- tetragonal GeO2, Sc-on-Ge substitution, charge 0, spin 1/2, about Cs symmetry, nucleus: O with 3 Ge at 1.87 to 1.92 Å, 2.55 Å from the atom with the most spin, mean of 2 alike: HSE06 ¹⁷O HFC principal value Aii (lowest in magnitude) 2.86 MHz, ¹⁷O HFC principal value Aii (second largest in magnitude) 3.27 MHz, largest-magnitude principal value of the ¹⁷O hyperfine tensor -16.2 MHz, core spin-polarisation contribution to A_iso(¹⁷O) 5.01 MHz
- HfO2 (Pca21), Mg on Hf's site next to Sc on Hf's site, charge 0, spin 1/2, about C1 symmetry, nucleus: O with 3 Hf at 2.05 to 2.26 Å, 2.48 Å from the atom with the most spin: HSE06 (remark: a lower, rearranged state exists; the electron may be partly the host's own) ¹⁷O HFC principal value Aii (lowest in magnitude) -1.96 MHz, ¹⁷O HFC principal value Aii (second largest in magnitude) -2.41 MHz, largest-magnitude principal value of the ¹⁷O hyperfine tensor -67.9 MHz, core spin-polarisation contribution to A_iso(¹⁷O) 18.6 MHz
- beta-Ga2O3 (C2/m), Fe on Ga's site next to Mg on Ga's site, charge 0, spin 2, on the Ga site with 6 O at a mean 2.00 Å and the Ga site with 6 O at a mean 2.00 Å, about C1 symmetry, nucleus: O with 2 Ga at 1.87 to 1.99 Å and 1 Fe at 1.89 Å, 1.89 Å from the atom with the most spin: HSE06 ¹⁷O HFC principal value Aii (lowest in magnitude) -3.92 MHz, ¹⁷O HFC principal value Aii (second largest in magnitude) -8.47 MHz, largest-magnitude principal value of the ¹⁷O hyperfine tensor -13.5 MHz, core spin-polarisation contribution to A_iso(¹⁷O) 1.19 MHz
- ZrHfO4 (Pc, monoclinic), Sc-on-Hf substitution, polar orthorhombic phase, Hf and Zr in alternate (001) planes, charge 0, spin 1/2, about C1 symmetry, nucleus: O with 2 Hf at 2.03 to 2.22 Å and 1 Zr at 2.16 Å, 2.58 Å from the atom with the most spin: HSE06 (remark: a lower, rearranged state exists) ¹⁷O HFC principal value Aii (lowest in magnitude) 0.20 MHz, ¹⁷O HFC principal value Aii (second largest in magnitude) 0.45 MHz, largest-magnitude principal value of the ¹⁷O hyperfine tensor -43.3 MHz, core spin-polarisation contribution to A_iso(¹⁷O) 12.3 MHz
- sinoite (Si2N2O), B-on-Si substitution neighboring a B-on-Si substitution, charge -1, spin 1/2, about C1 symmetry, nucleus: O with 1 B at 1.47 Å and 1 Si at 1.61 Å, 2.51 Å from the atom with the most spin: HSE06 ¹⁷O HFC principal value Aii (lowest in magnitude) -0.27 MHz, ¹⁷O HFC principal value Aii (second largest in magnitude) -0.57 MHz, largest-magnitude principal value of the ¹⁷O hyperfine tensor -14.6 MHz, core spin-polarisation contribution to A_iso(¹⁷O) 3.66 MHz
- zincite (ZnO), Na-on-Zn substitution neighboring a Cu-on-Zn substitution, charge 0, spin 1, about Cs symmetry, nucleus: O with 1 Cu at 1.84 Å, 2 Zn at 1.97 Å and 1 Na at 2.25 Å, 1.84 Å from the atom with the most spin: HSE06 ¹⁷O HFC principal value Aii (lowest in magnitude) -4.37 MHz, ¹⁷O HFC principal value Aii (second largest in magnitude) 4.51 MHz, largest-magnitude principal value of the ¹⁷O hyperfine tensor -62.7 MHz, core spin-polarisation contribution to A_iso(¹⁷O) 21.4 MHz
- MgO (Fm-3m), Sc on Mg's site next to Sc on Mg's site, charge 0, spin 1, about D2h symmetry, nucleus: O with 5 Mg at 2.06 to 2.13 Å and 1 Sc at 2.17 Å, 2.17 Å from the atom with the most spin, mean of 4 alike: HSE06 ¹⁷O HFC principal value Aii (lowest in magnitude) -1.12 MHz, ¹⁷O HFC principal value Aii (second largest in magnitude) -1.36 MHz, largest-magnitude principal value of the ¹⁷O hyperfine tensor -5.70 MHz, core spin-polarisation contribution to A_iso(¹⁷O) 0.62 MHz
- hexagonal La2O3, Y-on-La substitution neighboring a Si-on-La substitution, charge 0, spin 1/2, about Cs symmetry, nucleus: O with 1 Y at 2.19 Å and 3 La at 2.35 to 2.43 Å, 2.19 Å from the atom with the most spin, mean of 2 alike: HSE06 (remark: this charge is never the stable one) ¹⁷O HFC principal value Aii (lowest in magnitude) 0.20 MHz, ¹⁷O HFC principal value Aii (second largest in magnitude) 0.40 MHz, largest-magnitude principal value of the ¹⁷O hyperfine tensor -13.9 MHz, core spin-polarisation contribution to A_iso(¹⁷O) 3.48 MHz
- monoclinic ZrO2, Nb-on-Zr substitution neighboring a La-on-Zr substitution, charge -1, spin 1/2, about C1 symmetry, nucleus: O with 1 Nb at 2.04 Å and 2 Zr at 2.10 to 2.14 Å, 2.04 Å from the atom with the most spin: HSE06 ¹⁷O HFC principal value Aii (lowest in magnitude) -4.13 MHz, ¹⁷O HFC principal value Aii (second largest in magnitude) 5.93 MHz, largest-magnitude principal value of the ¹⁷O hyperfine tensor 7.99 MHz, core spin-polarisation contribution to A_iso(¹⁷O) 0.96 MHz
- α-quartz SiO2 (P3221, trigonal), Na interstitial neighboring a C-on-Si substitution, charge 0, spin 1/2, about C1 symmetry, nucleus: O with 1 C at 1.32 Å and 1 Si at 1.61 Å, 1.32 Å from the atom with the most spin: HSE06 ¹⁷O HFC principal value Aii (lowest in magnitude) -68.8 MHz, ¹⁷O HFC principal value Aii (second largest in magnitude) -69.5 MHz, largest-magnitude principal value of the ¹⁷O hyperfine tensor -114 MHz, core spin-polarisation contribution to A_iso(¹⁷O) 9.23 MHz
- rutile TiO2 (P42/mnm), F on O's site next to F on O's site, charge 0, spin 1, about C2 symmetry, nucleus: O with 3 Ti at 1.87 to 2.03 Å, 2.03 Å from the atom with the most spin, mean of 2 alike: HSE06 ¹⁷O HFC principal value Aii (lowest in magnitude) 0.29 MHz, ¹⁷O HFC principal value Aii (second largest in magnitude) 3.91 MHz, largest-magnitude principal value of the ¹⁷O hyperfine tensor 4.82 MHz, core spin-polarisation contribution to A_iso(¹⁷O) -0.61 MHz
- theta-Al2O3 (C2/m, monoclinic), N-on-O substitution neighboring a Ga-on-Al substitution, charge 0, spin 1/2, on the Al site with 4 O at a mean 1.77 Å and the O site with 3 Al at a mean 1.79 Å, about C1 symmetry, nucleus: O with 3 Al at 1.75 to 1.88 Å, 2.72 Å from the atom with the most spin: HSE06 ¹⁷O HFC principal value Aii (lowest in magnitude) 0.38 MHz, ¹⁷O HFC principal value Aii (second largest in magnitude) 0.42 MHz, largest-magnitude principal value of the ¹⁷O hyperfine tensor -7.94 MHz, core spin-polarisation contribution to A_iso(¹⁷O) 1.98 MHz